DFT results

Formula; Symmetry; System; Method; Remark; Result
Ge; No. 194; substitutional silicon atom occupying the germanium site at the (0001) stacking fault of type I3 (T2), charge 0; r2SCAN (VASP); -; relaxation volume far from the fault -3.2 Å3
gaseous N2H4; -; name: hydrazine; CCSD(T)//ωB97X-D3(BJ); -; "first vertical ionization energy 10.18 eV; adiabatic IE 7.99 eV"
non-crystalline Ga2O3; -; "Ga atom (neighbours O at 1.80, 1.81, 1.85 and 1.85 Å; nearest metal Ga at 3.02 Å; 4.53 Å from the defect) at an O vacancy (charge +1; the missing O was bonded to 3 Ga; nearest metals Ga at 1.7 Å, Ga at 1.9 Å, Ga at 2.4 Å, Ga at 3.3 Å and Ga at 3.6 Å)"; LAK on r2SCAN geometries; "not checked against measurements; a learned potential made the glass; the isotropic part lacks core polarization; this form is never the stable one in HSE06"; "isotropic average Tr(A)/3 of the ⁶⁹Ga hyperfine tensor 69.9 MHz; ⁶⁹Ga principal HFCC (smallest in magnitude) 66.4 MHz; intermediate-magnitude principal value of the ⁶⁹Ga hyperfine tensor 66.6 MHz; ⁶⁹Ga HFC tensor principal value of greatest magnitude 76.7 MHz"
the transition state of the gas-phase protolysis TaI5 + N2H4 → Ta(NH2NH)I4 + HI; -; singlet path, step 2 of 2; ωB97X-D3(BJ); -; "Ta-I bond length (bond that breaks during the reaction) 4.75 Å; MBO(Ta–I) for the bond broken during the reaction 0.03; H-N bond length (bond that breaks during the reaction) 1.55 Å; MBO(H–N) for the bond broken during the reaction 0.17; distance between the Ta and N atoms that become bonded in the reaction 2.06 Å; tantalum-nitrogen bond order from Mayer analysis for the bond that the reaction forms 1.41"
AlHMe2 adsorbed on α-cristobalite SiO2(101) with 4.9 single silanols per nm²; -; coverage 0.61 per nm², intact; r2SCAN+rVV10; -; "shortest Al(adsorbate)-O(surface) bond length 1.97 Å; largest change in Al-H bond length on adsorption 0.060 Å"
the gas-phase reaction InMe3(thf) → InMe3 + THF; -; thf: tetrahydrofuran; a collision-limit estimate on CCSD(T)//PBE0-D3(BJ); not checked against measurements; "common logarithm of an upper bound on the high-pressure-limit rate constant in s⁻¹ at 200 °C 11.5; common logarithm of an upper bound on the high-pressure-limit rate constant in s⁻¹ at 300 °C 12.6"
CuAl2; No. 140; F bound to the Al vacancy; RPBE on rescaled r2SCAN geometries; not checked against measurements; "base-10 logarithm of the number of vacancies per host atom needed to bind half of the fluorine atoms at 100 °C -9.4; base-10 logarithm of the number of vacancies per host atom needed to bind half of the fluorine atoms at 400 °C -5.6; base-10 logarithm of the number of vacancies per host atom needed to bind half of the fluorine atoms at 800 °C -3.8"
the gas-phase reaction Nb(OEt)5 + NH3 → Nb(NH2)(OEt)4 + EtOH; -; -; transition-state theory on ωB97M-V//PBE0-D3(BJ); "not checked against measurements; the saddle lies below the separated products; the barrier from the reactants' complex may be much higher"; "log10(k_obs/s⁻¹) under pseudo-first-order conditions, 100 Pa co-reactant, 200 °C -0.6; log10(k_obs/s⁻¹) under pseudo-first-order conditions, 100 Pa co-reactant, 300 °C -0.2; log10(k_obs/s⁻¹) under pseudo-first-order conditions, 100 Pa co-reactant, 400 °C 0.2"
O vacancy near the interface between amorphous Al2O3 and bixbyite In2O3(001), Al2O3 on top; -; 1.9 Å into the amorphous Al2O3 from interface 1; HSE06; "one site in one model; one charge is only metastable; includes a wider rearrangement of the stack; a lower structure may be missing; this method missed its lab check"; charge-transition level (+2/0) above the valence band edge of bixbyite In2O3 4.36 eV
gaseous ZnMe(OtBu); -; name: (tert-butoxo)(methyl)zinc; PBE0-D3(BJ)//ωB97X-D3(BJ); not checked against measurements; "first vertical ionization energy 8.93 eV; adiabatic IE 8.54 eV"
amorphous InGaZnO_x (In/Ga/Zn molar ratio 10/1/1); -; "O atom (bonded to 3 In; to 4 In without the defect; 2.26 Å from the defect) at an O vacancy (charge +2; the missing O was bonded to 4 In; nearest metals In at 2.2 Å, In at 2.5 Å, In at 2.6 Å, In at 2.6 Å and In at 3.7 Å)"; HSE06 on r2SCAN geometries; "such values missed their lab check; a learned potential made the glass"; electric quadrupole coupling constant C_Q of the O-17 nucleus 5.85 MHz
formation of the CO⁺/CF3⁻ ion pair in electron collisions with free CF3CO molecules; -; parent molecule: trifluoroacetyl radical; CCSD(T)//ωB97X-D3(BJ); not checked against measurements; thermochemical threshold Eth(0 K) 12.44 eV
the reaction Ir(chd)* + O* → Ir(cyclo[CH2CHCHCHCHCH])* + OH* on Ir(111); -; chd: 1,3-cyclohexadiene; RPBE//rev-vdW-DF2; -; transition-state energy relative to the separately adsorbed reactants 1.38 eV
GaN; P63mc; ordered alloy with Al on 1 of 6 Ga sites, wurtzite structure, neutral Ga5AlN6 cell of symmetry P31m, in tension along [0001], other stresses relaxed; r2SCAN; -; "lateral strain ε_lat parallel to [2-1-10] at 1% axial extension -0.2 %; lateral strain ε_lat parallel to [2-1-10] at 2.5% axial extension -0.4 %; lateral strain ε_lat parallel to [2-1-10] at 5% axial extension -0.8 %; lateral strain ε_lat parallel to [2-1-10] at 7.5% axial extension -1.1 %; lateral strain ε_lat parallel to [2-1-10] at 10% axial extension -1.2 %; lateral strain ε_lat parallel to [2-1-10] at 12.5% axial extension -1.3 %"
slab model of the orthorhombic Pca21 ZrO2 (001) surface (free-standing, 6 cation layers); -; polar axis c, with 1 × (OH⁻ added on the positive face and H⁺ added on the negative face) per 27 Å² cell; r2SCAN+rVV10; not checked against measurements; "interplanar spacing of cation planes 1 and 2, indexed from the surface the polarization points toward 2.441 Å; interplanar spacing of cation planes 2 and 3, indexed from the surface the polarization points toward 2.526 Å; interplanar spacing of cation planes 3 and 4, indexed from the surface the polarization points toward 2.526 Å; interplanar spacing of cation planes 4 and 5, indexed from the surface the polarization points toward 2.553 Å; interplanar spacing of cation planes 5 and 6, indexed from the surface the polarization points toward 2.508 Å"
adlayer of RhCp on Si-terminated MnP-type RhSi(011) (axes b < a < c); -; 1.58 nm² cell; rev-vdW-DF2; -; "work function of the adsorbate-covered surface at 2.5 per nm² 3.91 eV; q_Bader per adsorbate (average, 2.5 nm⁻²) -0.32 e; work function of the adsorbate-covered surface at 3.2 per nm² 3.82 eV; q_Bader per adsorbate (average, 3.2 nm⁻²) -0.34 e; work function of the adsorbate-covered surface at 3.8 per nm² 3.83 eV; q_Bader per adsorbate (average, 3.8 nm⁻²) -0.37 e"
the gas-phase dissociative electron attachment e⁻ + iPr-fmd → (CH3)2CHNCHN⁻ + iPr; -; parent molecule: the neutral radical of the N,N'-diisopropylformamidinato ligand; r2SCAN-D4//ωB97X-D3(BJ); not checked against measurements; thermochemical threshold Eth(0 K) 1.09 eV
Ag; No. 225; migration of a substitutional Pt impurity atom into a neighboring V_Ag, 2.9 Å jump with fractional vector 0, 0.5, 0.5; r2SCAN; not checked against measurements; energy barrier Eb 1.07 eV
the reaction CH* → C* + H* on Rh(211); -; -; optB88-vdW//rev-vdW-DF2; not checked against measurements; reaction energy E_rxn, non-interacting separate adsorbates -0.09 eV
aqueous equilibrium [CeF5]²⁻ + F⁻ ⇌ [CeF6]³⁻; -; -; ωB97M-V/SMD//B3LYP-D4 with no outer waters; "this method missed its lab check; the method's mean absolute error on like measurements is 8.1 log units"; "log stability constant (log₁₀ K) at 25 °C 6.0; standard free energy of reaction (ΔG°_r, 25 °C) -34.3 kJ mol⁻¹"
Ni2B; I4/mcm; -; HSE06; "not checked against measurements; this method has a lower state, which isn't used"; "ρ₀λ product along a (constant mean free path approximation) 8.94 ×10⁻¹⁶ Ω m²; ρλ along the c axis at constant λ 6.10 ×10⁻¹⁶ Ω m²; ρλ averaged over directions at constant λ 7.74 ×10⁻¹⁶ Ω m²"
SiH2F_ads → SiHF_ads + H_ads on silicon-terminated Mo3Si(110); -; -; rev-vdW-DF2; this method missed its lab check; activation energy from the adsorbed reactant 0.12 eV
an O vacancy near the interface of amorphous SiO2 on amorphous InGaZnO4; -; 1.6 Å into the amorphous SiO2 from interface 1, total charge 0, reaction: the O vacancy + H2 → 2 H on its cations; RPBE + transition-state theory with a kT/h prefactor; "one path at one site in one model; the bonds that change differ from those named; may include a change elsewhere in the stack; not checked against measurements"; "log10 of the forward rate constant (s⁻¹) from the ZPE-corrected barrier at 125 °C -14.5; log10 of the forward rate constant (s⁻¹) from the ZPE-corrected barrier at 400 °C -3.1; base-10 logarithm of the reverse rate constant (s⁻¹) including zero-point energy at 125 °C -7.7; base-10 logarithm of the reverse rate constant (s⁻¹) including zero-point energy at 400 °C 1.0"
wurtzite AlN with Zr on 18.8% of the cation sites and compensating vacancies on 6.25% of the cation sites; -; stress-free, one quasi-random Al36Zr9N48 cell; LDA; the same calculation in r2SCAN+rVV10 missed its lab check; "high-frequency relative permittivity ε∞ perpendicular to c 5.36; ion-clamped dielectric constant parallel to c 5.64"
gas-phase reaction Zn(CH2Ph)Cl → ZnCl + CH2Ph; -; -; a collision-limit estimate on ωB97M-V//PBE0-D3(BJ); not checked against measurements; "common logarithm of an upper bound on the high-pressure-limit rate constant in s⁻¹ at 200 °C -10.0; common logarithm of an upper bound on the high-pressure-limit rate constant in s⁻¹ at 300 °C -5.0; common logarithm of an upper bound on the high-pressure-limit rate constant in s⁻¹ at 400 °C -1.5"
t-phase HfO2 (P42/nmc) with 6.25% Sc (cation-site basis) and 1.56% compensating O vacancies (O-site basis); -; clamped to the polar phase's (001) plane at -2% biaxial strain, in its own lowest orientation, one quasi-random Hf30Sc2O63 cell; r2SCAN+rVV10; -; "Z*(Sc), mean 3.96 e; Z*(Hf), mean 5.28 e; Z*(O), mean -2.64 e"
α-quartz GeO2; -; Al_Ge; r2SCAN; "the spin is unsure; this charge state isn't settled"; Al local moment for q = +3 (PAW sphere) 0.00 Bohr magnetons
gas-phase dissociation (CH2SiCl2)2 → C2H4Cl3Si2 (SMILES Cl[Si]1C[Si](Cl)(Cl)C1) + Cl; -; parent molecule: 1,1,3,3-tetrachloro-1,3-disilacyclobutane; CCSD(T)//ωB97X-D3(BJ); not checked against measurements; bond strength (BDE, 0 K) 4.73 eV
zinc blende Al0.83Sc0.17N with Lu on 8.33% of the cation sites; -; stress-free, one quasi-random Al36Sc8Lu4N48 cell; r2SCAN+rVV10; not checked against measurements; lattice constant a 4.508 Å
anatase TiO2; No. 141; Cu_Ti, charge +2, spin 5/2, about Cs symmetry, nucleus: Cu with 6 O at 1.93 to 2.01 Å, part of the defect and with the most spin; PBEsol on HSE06 geometries; a lower, rearranged state exists; local spin population from Voronoi analysis 0.955 electrons
VSi2; No. 180; Cu_Si; r2SCAN; -; "relaxation volume in a 243-site supercell 1.2 Å3; nearest defect atom–Si distance 2.41 Å; Q_Bader(Cu), defect atom -0.36 e"
amorphous Si3N4 film surface with NH2 and NH site densities of 4.3 and 4.3 nm⁻², respectively; -; "reaction N-H* + HfCp(OMe)3 → N-Hf(C5H5)(OMe)2* + MeOH (HfCp(OMe)3 = (cyclopentadienyl)trimethoxohafnium) at a full inhibitor layer of acetic acid (bound by AcOH + NH2* → C2H3O2* + NH3; 4.3 per nm²), less one molecule per cell,, 1.16 nm² cell, gas at 10 Pa"; transition-state theory on optB88-vdW//r2SCAN+rVV10; "not checked against measurements; its edge-sharing tetrahedra may be unusually reactive; one patch of a glass that a learned potential made; the slab has a lower form; with estimated vibrations"; "log10 of the net rate per site in s⁻¹ at 150 °C, ignoring competing reactions -4.5; log10 of the net rate per site in s⁻¹ at 250 °C, ignoring competing reactions -4.9; log10 of the net rate per site in s⁻¹ at 350 °C, ignoring competing reactions -5.1"